Computed values

We ran r2SCAN on monoclinic ordered Y$_{2}$Ga$_{0.5}$Al$_{0.5}$ (C2/c) and found that its volume is 28.0 Å³/atom.

We ran r2SCAN on orthorhombic BaB$_{5}$O$_{7}$F$_{3}$ (Cmc2$_{1}$) and found that its volume is 11.9 Å³/atom.

We ran r2SCAN on monoclinic Bi$_{2}$CuIrO$_{6}$ (P2$_{1}$/c) and found that its volume is 12.6 Å³/atom.

We ran r2SCAN on cubic Y$_{4}$IrAl (F$\bar{4}$3m) and found that its volume is 25.8 Å³/atom.

We ran r2SCAN on orthorhombic LaPt$_{2}$CuGa$_{2}$ (Cmmm) and found that its volume is 17.7 Å³/atom.

When orthorhombic ordered Hf$_{0.5}$Zr$_{1.5}$Si (Fmm2) is calculated with r2SCAN, the volume is 19.2 Å³/atom.

When rhombohedral Pd$_{3}$CuSb$_{8}$ (R$\bar{3}$) is calculated with r2SCAN, the volume is 23.0 Å³/atom.

When Ba2Ga3Al (Cm) is calculated with r2SCAN, the volume is 26.1 Å³/atom.

We ran r2SCAN on rhombohedral Y$_{2}$NiRu$_{3}$ (R$\bar{3}$m) and found that its volume is 17.0 Å³/atom.

We ran r2SCAN on cubic MgMn$_{2}$Se$_{4}$ (Fd$\bar{3}$m) and found that its volume is 22.8 Å³/atom.

We ran r2SCAN on orthorhombic CrCo$_{2}$Ir (Ama2) and found that its volume is 12.2 Å³/atom.

We ran r2SCAN+U on Rb2CeNb2O7 (Cmcm) and found that its volume is 15.1 Å³/atom.